Simulation summary

Calculations on Mg$_4$Mn$_4$Si$_3$Ge (#107) (+1.5% strain along the [110] axis, no transverse cell relaxation) with DFT (r2SCAN) (remark: not the ground state; doubtful: the cells may be in different spin or electronic states, so their differences needn't come from the stated change; without LO-TO splitting) yield a maximum zone-center phonon frequency (no LO-TO splitting) of 349 cm-1.

Calculations on anti-CdI2-type Ti$_2$O (-2% axial strain in the [1$\bar{1}$00] direction) with GFN1-xTB (tight binding) yield a volume of 12.4 Å3/atom.

Calculations on SrZnO$_2$ (#63) with rigid-ion Morse (force field) (remark: without LO-TO splitting) yield a maximum zone-center phonon frequency (no LO-TO splitting) of 750 cm-1.

With SevenNet-0 (machine-learned potential), we obtain for Ti$_5$NbC$_3$ (#157) a ΔE$_f$ of -0.72 eV atom⁻¹.

With hybrid DFT (HSE06), we obtain for LiKSO$_4$ (#82) (remark: without LO-TO splitting) a maximum zone-center phonon frequency (no LO-TO splitting) of 1132 cm-1.

With r²SCAN+D3(BJ), we obtain for Sn4S7Se (Cm) (remark: without LO-TO splitting) a maximum zone-center phonon frequency (no LO-TO splitting) of 356 cm-1.

Calculations on Sr$_2$Ca$_2$Sb$_2$S (#139) (in the Sr$_2$Ca$_2$Bi$_2$S lattice) with DD-RSH-CAM yield a theoretical E$_{gap}$ of 1.57 eV.

With DFT-PBEsol, we obtain for BeZnPb$_2$As$_4$ (#121) a C33 of 80.37 GPa, a C44 of 39.56 GPa, a Poisson's ratio (Hill) of 0.283, a longitudinal wave speed c$_L$ in a polycrystal of 3.816 km s⁻¹, a v$_t$ (polycrystal) of 2.099 km s⁻¹ and a Debye temperature (elastic) of 239.3 K.

With DFT-PBEsol, we obtain for Nb3TiC2N2 (Pmm2) a min. optical phonon freq. at Γ (imag. as negative) of 131.1 cm-1.

With DFT (r2SCAN), we obtain for H$_4$MgCdO$_4$ (#1) a mass per unit volume of 3.823 g/cm³, a mean NN distance of 1.205 Å, a unit cell dimension a of 3.215 Å, a unit cell dimension b of 5.521 Å, a c lattice constant of 5.918 Å and an average bond length from Cd to its 6 closest atoms of 2.321 Å.

Calculations on ZnAsS3 (C2/m) with HSE06+D3 yield a min. optical phonon freq. at Γ (imag. as negative) of 56.02 cm-1.

Calculations on Mo$_2$NiSi$_2$ (#127) with DFT-PBEsol yield a volume of 13.1 Å3/atom.

Calculations on Sc$_3$Al$_2$GaN$_6$ (#156) with DFT (r2SCAN) yield a theoretical E$_{gap}$ of 3.13 eV.

Calculations on InScCu2O2Te2 (P4mm) with DFT-PBEsol (remark: without LO-TO splitting) yield a maximum zone-center phonon frequency (no LO-TO splitting) of 498 cm-1.

With DFT (r2SCAN), we obtain for ordered K$_2$Te$_{0.5}$Se$_{0.5}$ (#123) (in the Rb$_4$TeSe lattice) (remark: without LO-TO splitting) a maximum zone-center phonon frequency (no LO-TO splitting) of 128 cm-1.

Calculations on Hf$_2$TiN$_3$ (#71) with hybrid DFT (HSE06) yield a volume of 10.9 Å3/atom.

Calculations on Fr$_2$AsOCl$_4$F (#107) (-1.6% axial strain in the [001] direction) with r²SCAN+SOC yield a theoretical E$_{gap}$ of 2.33 eV.

With GFN1-xTB (tight binding), we obtain for SnGe7C2 (I-4m2) (+2% biaxial strain in the (100) plane, other dimensions held) a theoretical E$_{gap}$ of 0.00 eV.

Calculations on SnGe8Si3 (P3m1) with BEEF-vdW yield a volume of 24.2 Å3/atom.

With hybrid DFT (HSE06), we obtain for La$_2$PtSe (#166) a ΔE$_f$ of -1.69 eV atom⁻¹.

In experiments on In0.5Al0.5P (alloy, F-43m), the electron mobility is 400 cm²/(V s) (1e+17 carriers per cm³, 300 K, n-type, Se-doped). Calculations on ordered In$_{0.5}$Al$_{0.5}$P (#115) ((110) in-plane biaxial strain of +1%) with PBEsol on HSE06 bands+SOC yield a direction-averaged μ$_e$ at 300 K of 308.9 cm2/V·s, an electron mobility (strain-plane average, 300 K) of 386.9 cm2/V·s, a one-third of the trace of the hole mobility tensor at 300 K of 246.8 cm2/V·s, an average hole mobility in the strained plane at 300 K of 210.6 cm2/V·s and a p-type carrier mobility at 300 K, perpendicular to the plane of applied strain of 319.1 cm2/V·s.

With DFT-PBEsol, we obtain for SrPb$_4$Se$_2$S$_3$ (#71) a ΔE$_f$ of -0.86 eV atom⁻¹.

Calculations on ZnRh$_2$Ga (#225) with N12 yield a min. optical phonon freq. at Γ (imag. as negative) of 175.9 cm-1.

Calculations on Mg3ZnO4 (P4/mmm) with HSE06+BSE yield a 589 nm refractive index with excitonic contributions included of 1.944.